DFT results

* a free-standing (010) film of 8 cation layers cut from monoclinic (P21/c) Hf0.5Zr0.5O2, Hf and Zr in alternate planes, bare: r2SCAN+rVV10 (remark: not checked against measurements; the k-mesh can miss a band edge) electron affinity E_ea of the termination with the higher vacuum energy, using the bulk conduction band edge 3.90 eV, χ (bulk CBM, lower-E_vac side) 3.87 eV